Simulation summary

r2SCAN with HSE06 band edges predicts that N on O's site in Ca2TiO4 [Pnma] (site 4c at 0.05 0.25 0.72) (remark: further charges may be stable) has a free-to-bound emission linewidth at room temperature (electron capture in charge state 0) of 0.66 eV. r2SCAN with HSE06 band edges predicts that interstitial Sr in SrAlF5 [P21/c] (remark: further charges may be stable) has an emission bandwidth at room temperature for hole capture by a center of charge +1 of 0.65 eV. r2SCAN with HSE06 band edges predicts that tantalum-site chromium (Cr(Ta)) in B-Ta2O5 [C2/c] has a free-to-bound emission linewidth at room temperature (electron capture in charge state -1) of 0.74 eV. r2SCAN with HSE06 band edges gives Zr on Y's site in YCuSe2 [P2/m] (site 1f at 0 0.5 0.5) an emission bandwidth at room temperature for hole capture by a center of charge 0 of 0.23 eV. r2SCAN with HSE06 band edges predicts that interstitial rhodium (Rh(i)) in rhombohedral RhF3 [R-3c] has an emission bandwidth at room temperature for hole capture by a center of charge 0 of 0.34 eV. DD-RSH-CAM gives interstitial Zn in anatase TiO2 [I41/amd] (remark: further charges may be stable) an emission bandwidth at room temperature for hole capture by a center of charge +1 of 0.72 eV. r2SCAN with HSE06 band edges predicts that interstitial germanium (Ge(i)) in orthorhombic Sr7GeN6 [Pbcn] has an emission bandwidth at room temperature for hole capture by a center of charge +1 of 0.41 eV. r2SCAN with HSE06 band edges gives interstitial lanthanum (La(i)) in rhombohedral La6MoO12 [R-3] (remark: further charges may be stable) an emission bandwidth at room temperature for hole capture by a center of charge +2 of 0.63 eV. r2SCAN+rVV10 with HSE06 band edges predicts that a selenium vacancy (V(Se)) in rhombohedral MgZnTeSe [R3m] has a free-to-bound emission linewidth at room temperature (electron capture in charge state +2) of 0.52 eV. r2SCAN with HSE06 band edges predicts that interstitial Zn in brannerite-type ZnV2O6 [C2/m] (remark: further charges may be stable) has an emission bandwidth at room temperature for hole capture by a center of charge +1 of 0.49 eV. r2SCAN with HSE06 band edges gives oxygen-site nitrogen (N(O)) in trigonal InSiO3 [P-31m] a free-to-bound emission linewidth at room temperature (electron capture in charge state 0) of 0.72 eV. r2SCAN with HSE06 band edges predicts that magnesium-site lithium (Li(Mg)) in pseudobrookite MgTi2O5 (remark: further charges may be stable) has a free-to-bound emission linewidth at room temperature (electron capture in charge state 0) of 0.80 eV.